Calculations on an Y-on-Si substitution (Y(Si)) in alpha-quartz silicon(IV) oxide (charge 0, spin 1/2, about C1 symmetry) with HSE06 hybrid DFT yield a net spin on all the O atoms of 1.01 electrons, a net spin on all the Si atoms of 0.00 electrons and a net spin on all the Y atoms of -0.01 electrons.
With HSE06 hybrid DFT, we obtain for an O₂Ge-back-bonded Ge dangling bond near the GeO2/Ge(001) interface of model 2 (1.1 Å into the amorphous GeO2 from interface 1, total charge 0, reaction: Ge• + H2 → Ge-H + H) (remark: one path at one site in one model; the products have a lower arrangement; not checked against measurements) a reverse barrier of 0.03 eV and a reaction energy (final less initial state) of 1.24 eV.